1. cobalt (Co) (space group #194), randomly located nitrogen interstitial defects (N_i), 6.2 per 100 host sites, ferromagnetic initial configuration, static lattice, directionally averaged: r²SCAN + Kubo-Greenwood on PBEsol geometries (remark: not checked against measurements; functionals differ widely on it; this functional tends to overestimate metals' moments) single-spin-channel residual resistivity ρ0 (spin parallel to the initial magnetisation) 160 μΩ-cm, residual electrical resistivity of the down-spin subband alone (initial moments taken as spin up) 98 μΩ-cm